compound & case & functional & remark & H − H(separated reactants) at 298 K [kJ mol⁻¹] \\
\hline
product complex of the gas-phase protolysis Ru(EtCp)2 + HCl → Ru(EtCp)Cl + EtCpH & singlet; EtCpH: 1-ethylcyclopentadiene & ωB97M-V//ωB97X-D3(BJ) & not checked against measurements & 37.2 \\
product complex of the gas-phase protolysis MoH2Cp2 + N2H4 → MoH2(NH2NH)Cp + CpH & multiplicity = 1 & ωB97M-V//ωB97X-D3(BJ) & not checked against measurements & 99.8 \\
reactant complex of the gas-phase reaction HfCp2Cl2 + SiH(NH2)3 → HfHCp2Cl + SiCl(NH2)3 & singlet; second reactant: a molecular model of a hydride on nitride; surface modeled: silicon nitride & PW6B95-D3(BJ)//ωB97X-D3(BJ) & not checked against measurements & -31.8 \\
reactant complex of the gas-phase ligand exchange Ir(acac)(CO)2 + AlI3 → IrI(CO)2 + Al(acac)I2 & singlet; acac: acetylacetonate & ωB97M-V//ωB97X-D3(BJ) & not checked against measurements & -102.1 \\
intermediate of the gas-phase abstraction Ta(CH3)3Cl2 + SiH3 → Ta(CH3)3Cl + SiH3Cl & doublet, with both the old and the new bonds & ωB97M-V//ωB97X-D3(BJ) & not checked against measurements; strong spin-orbit coupling is left out & -24.8 \\
intermediate in the oxidative addition reaction Co(CO)3 + H2 → CoH2(CO)3 in the gas phase & doublet, with both the old and the new bonds & PW6B95-D3(BJ)//ωB97X-D3(BJ) & not checked against measurements & -23.3 \\
intermediate in the gas-phase ligand metathesis Ga(CH3)3 + TiCl4 → Ga(CH3)2Cl + Ti(CH3)Cl3 & singlet, both breaking and forming bonds present & r2SCAN-D4//ωB97X-D3(BJ) & not checked against measurements & 1.8 \\
gas-phase adduct of RhCl(PF3)2 with HI preceding protonolysis to RhI(PF3)2 and HCl & multiplicity = 1 & ωB97M-V//ωB97X-D3(BJ) & not checked against measurements & -79.6 \\
gas-phase adduct of WO2Cl2 with CH3OH preceding protonolysis to WO2(CH3O)Cl and HCl & multiplicity = 1 & PBE0-D3(BJ)//ωB97X-D3(BJ) & not checked against measurements & -47.9 \\
reactant complex of the gas-phase protolysis MoO2Cl2 + HN(CH3)2 → MoO2(N(CH3)2)Cl + HCl & multiplicity = 1 & r2SCAN-D4//ωB97X-D3(BJ) & not checked against measurements & -90.0 \\
the reactant complex of the gas-phase reaction HfCpCl3 + Si(O)(OSiH3)2 → Hf(OSiCl(OSiH3)2)CpCl2 & singlet; second reactant: a molecular model of a silanone, which is an Si=O; surface modeled: silica & PW6B95-D3(BJ)//ωB97X-D3(BJ) & not checked against measurements & -101.1 \\
the reactant complex of the gas-phase ligand exchange Nb((CH3)3CN)(N(CH3)2)3 + AlCl3 → Nb((CH3)3CN)(N(CH3)2)2Cl + Al(N(CH3)2)Cl2 & singlet & ωB97M-V//ωB97X-D3(BJ) & not checked against measurements & -202.9 \\
intermediate of the gas-phase reaction HN(CH3)2 + Si(OH)(OSiH3)3 → H2O + Si(OSiH3)3(N(CH3)2) & singlet, whose only reacting bonds are the old H-N and the new Si-N; second reactant: a molecular model of a lone silanol; surface modeled: silica & PW6B95-D3(BJ)//ωB97X-D3(BJ) & not checked against measurements & 83.6 \\
product complex (PC) for the ligand exchange Zn(C2H5)2(g) + AlH3(g) → ZnH(C2H5)(g) + AlH2(C2H5)(g) & multiplicity = 1 & PW6B95-D3(BJ)//ωB97X-D3(BJ) & not checked against measurements & -127.2 \\
the reactant complex of the gas-phase ligand exchange SiH(CH3)3 + BH3 → SiH2(CH3)2 + BH2CH3 & singlet & PW6B95-D3(BJ)//ωB97X-D3(BJ) & not checked against measurements & -69.0 \\
intermediate of the gas-phase ligand exchange ScCp2Cl + AlH3 → ScHCp2 + AlH2Cl & singlet, both breaking and forming bonds present & PW6B95-D3(BJ)//ωB97X-D3(BJ) & not checked against measurements & -164.1 \\
intermediate of the gas-phase ligand exchange Pt(MeCp)(CH3)3 + Al(CH3)3 → Pt(CH3)4 + Al(MeCp)(CH3)2 & singlet, both breaking and forming bonds present & PBE0-D3(BJ)//ωB97X-D3(BJ) & not checked against measurements & -27.2 \\
reactant-side complex along the gas-phase abstraction path from MoO2I2 + SiCl3 to MoO2I + SiCl3I & spin multiplicity 2 & ωB97M-V//ωB97X-D3(BJ) & not checked against measurements & -27.2 \\
prereaction complex for the ligand exchange RhCl3(g) + BH3(g) → RhHCl2(g) + BH2Cl(g) & multiplicity = 1 & PW6B95-D3(BJ)//ωB97X-D3(BJ) & not checked against measurements; a ground state's spin is unsure & -86.2 \\
the product complex of the gas-phase reaction Al(CH3CH(CH3)O)(CH3)2 + SiCl(OSiH3)3 → Al(CH3)2Cl + Si(OSiH3)3(OCH(CH3)2) & singlet; second reactant: a molecular model of a chloride; surface modeled: silica & r2SCAN-D4//ωB97X-D3(BJ) & not checked against measurements & -145.8 \\
product complex (PC) for the ligand exchange MoCl4(g) + AlH3(g) → MoHCl3(g) + AlH2Cl(g) & multiplicity = 3 & PW6B95-D3(BJ)//ωB97X-D3(BJ) & not checked against measurements & -165.2 \\
encounter complex for gas-phase formation of In(N(CH3)2)Cl2 and SiH3Cl from InCl3 and SiH3N(CH3)2 by ligand exchange & multiplicity = 1 & PW6B95-D3(BJ)//ωB97X-D3(BJ) & not checked against measurements & -114.1 \\
product complex of the gas-phase abstraction Ru(C2H5)Cp(CO)2 + OH → Ru(CH3CH)Cp(CO)2 + H2O & spin multiplicity 2 & PBE0-D3(BJ)//ωB97X-D3(BJ) & not checked against measurements & -115.4 \\
reactant-side complex along the gas-phase abstraction path from MoO2F2 + SiH3 to MoO2F + SiH3F & spin multiplicity 2 & PBE0-D3(BJ)//ωB97X-D3(BJ) & not checked against measurements & -20.9 \\